Calculated properties

amorphous SiO2 of low density, one NH3 molecule, at one cell's bottleneck, centred 2.79 Å from the nearest atom of the undisturbed glass, closest contact H to O 2.28 Å, at the transition state by r²SCAN+rVV10 (remark: the glass is a bond-switching model; what the saddle joins is unconfirmed; the top is approximate, as no saddle converged) -> Bader charge of the molecule 0.01 e, longest bond length in the molecule 1.017 Å, largest displacement of an atom of the glass 0.36 Å, strain energy of the glass 0.06 eV